trigonal ordered HgSe₀.₇₅Te₀.₂₅ in P3m1, #156 / DFT-PBEsol / lowest zone-center optical phonon frequency (negative if imaginary): 17.25 cm-1